crystal  symmetry  system  functional  net spin on the atom (in its Voronoi cell) [electrons]
diamond cubic Si  No. 227  Al–Cr complex (Al_Si–Cr_i), charge 0, spin 5/2, about C3v symmetry, nucleus: Si with 4 Si at 2.32 to 2.41 Å and 1 Cr at 2.50 Å, 2.5 Å from the atom with the most spin, mean of 3 alike  r2SCAN on HSE06 geometries  0.097